According to r²SCAN, interstitial oxygen in GaAs (charge 0) (remark: such values missed their lab check; one k-point can split like atoms by about 0.3 eV) has an initial-state chemical shift of the arsenic 3d binding energy for one atom 4.3 Å from the centre of the defect, referenced to the perfect lattice of 0.04 eV and an initial-state chemical shift of the arsenic 3d binding energy for one atom 5.0 Å from the centre of the defect, referenced to the perfect lattice of -0.06 eV.